* a-La<sub>2</sub>O<sub>3</sub>, reaction La-O + HF → La-F + H-O of one molecule with one La-O bond, at one 2.46 Å bond picked as typical, with the attacked La bonded to 7 O, and the leaving O to 4 La at angles of 104°, 106° and 135° to the bond, before the molecule comes: r2SCAN+rVV10 (remark: a learned potential made the glass) Bader charge of the attacked La 2.08 e, Bader charge of the leaving O -1.40 e
* a-La<sub>2</sub>Si<sub>2</sub>O<sub>7</sub>, reaction La-O + H2O → La-OH + H-O of one molecule with one La-O bond, at one 2.43 Å bond picked as typical, with the attacked La bonded to 8 O, and the leaving O to 1 Si and 2 La at angles of 108° and 157° to the bond, before the molecule comes: r2SCAN+rVV10 (remark: a learned potential made the glass) Bader charge of the attacked La 2.26 e, Bader charge of the leaving O -1.55 e